Compound	System	Method	Remark	C_Q(¹⁷O) [MHz]
amorphous indium gallium zinc oxide with an atomic ratio of In:Ga:Zn = 4:2:3	O atom (bonded to 3 In and 1 Zn; 3.81 Å from the defect) at an O vacancy (charge 0; the missing O was bonded to 1 In, 1 Ga and 1 Zn; nearest metals Ga at 1.6 Å, Zn at 1.7 Å, In at 2.3 Å, In at 3.0 Å and Zn at 3.1 Å)	LAK on r2SCAN geometries	such values missed their lab check; a learned potential made the glass	3.94